Computed values

1. amorphous InGaZnO4 of low density (4.75 g/cm³), In atom (bonded to 5 O; 2.65 Å from the defect) at interstitial H (charge +1; as a hydroxyl; nearest metals Zn at 2.5 Å, Ga at 2.6 Å, Zn at 2.6 Å, In at 2.6 Å and In at 2.8 Å): HSE06 on r2SCAN geometries (remark: such values missed their lab check, which had only other elements; a learned potential made the glass) quadrupole coupling C_Q of ¹¹⁵In 375 MHz